Calculated properties

crystal  space group  case  method  remark  electron work function [eV]
BaAg$_2$Bi$_2$(100) surface  #129  7.4 Å thick film  optB88-vdW  -  4.07
Y$_4$Rh$_2$Au(10$\bar{1}$1) surface  #166  12.4 Å thick film  HSE06  -  2.91
LiRuO3  R3c  (11-20) surface, 10.0 Å film  rev-vdW-DF2  -  5.91
MgIn2Ga2  P4/mbm  (100) surface, 7.2 Å film  HSE06  -  4.03
Ti$_4$N$_5$(100) surface  #87  6.6 Å thick film  optB88-vdW  -  3.29
Pd5Au  C2/m  (100) surface, 9.0 Å film  HSE12  -  5.38
TiIr2Ga  I4/mmm  (100) surface, 8.1 Å film  r²SCAN+SOC  -  4.53
Hf3RhPd2Al3  P-62m  (10-10) surface, 12.4 Å film  HSE06  -  3.92
TaVB$_3$(001) surface  #63  9.1 Å thick film  r2SCAN  -  4.60
ZrTi2Sn2Se10  -  neutral Ti vacancy in a sheet, 30-atom cell  HSE06  doubtful: the run may have ended in a false, metastable or unconverged electronic or spin state  6.15
Sc$_6$O$_5$(010) surface  #12  4.7 Å thick film  mTASK  -  2.15
RuIrCo3  -  (010) film, about 7 Å thick (on the ordered crystal's own axes)  LDA  -  4.98
Mg3Y3CuZn2  P-62m  (10-10) surface, 12.8 Å film  r²SCAN+SOC  -  3.10
Rh$_4$Pt$_5$(100) surface  #139  8.2 Å thick film  PBEsol  -  4.95
Sr$_2$AgZn(110) surface  #123  8.2 Å thick film  HSE06  -  2.70
MgSc2Hf  R-3m  (10-10) surface, 3.7 Å film  r2SCAN  doubtful: a label or description may not fit the structure that was computed  3.52